DFT results

Compound, Symmetry, System, Method, Result
Al2SeS, -, "sheet, +2% biaxial strain in its plane", LDA, electron effective mass 0.47 m₀
Pb8SSe4Te3, P3m1, -, PW91, electron effective mass 0.54 m₀
TiP, P63/mmc, -, GGA-PBEsol, N(EF) 0.954 states/eV per atom; spin polarization near EF 8.55 %; max. atomic spin moment ms 0.152 μ_B
MgZnGe2O6, R3, -, GGA-PBEsol, lattice parameter a 4.969 Å; unit-cell parameter c 13.83 Å; ρ_calc 5.575 g/cm^3; mean nearest-neighbour distance 1.903 Å